First-principles data

At the PBEsol on r²SCAN+rVV10 geometries level, a short-circuited IrO<sub>2</sub>(100)/AlN(0001)/IrO<sub>2</sub>(100) capacitor with a wurtzite film and O-terminated electrodes (8-cation-layer single-domain film, rutile-type IrO<sub>2</sub> coherently strained to it) (remark: the same calculation in HSE06 missed its lab check; an electrode reconstructed; an interface reacted) shows an electron barrier (interface that the polarization points away from) of 2.99 eV, an electron barrier (interface that the polarization points toward) of 2.76 eV, a hole barrier (interface that the polarization points away from) of 1.22 eV and a hole barrier (interface that the polarization points toward) of 1.45 eV.

At the RPBE on r²SCAN+rVV10 geometries level, (001)-oriented polar orthorhombic Hf<sub>0.5</sub>Zr<sub>0.5</sub>O<sub>2</sub> (space group Pca2_1) between short-circuited (110)-oriented molybdenum electrodes (8-cation-layer monodomain film, cation-ordered, sharp interfaces, bcc Mo electrodes strained to the film lattice, 1/2 excess O per terminal cation at the top interface, P referenced to cubic fluorite and directed away from the top electrode) (remark: the same calculation in HSE06 missed its lab check) shows an electron barrier (interface that the polarization points away from) of 1.24 eV, an electron barrier (interface that the polarization points toward) of 1.22 eV, a hole barrier (interface that the polarization points away from) of 2.91 eV and a hole barrier (interface that the polarization points toward) of 2.93 eV.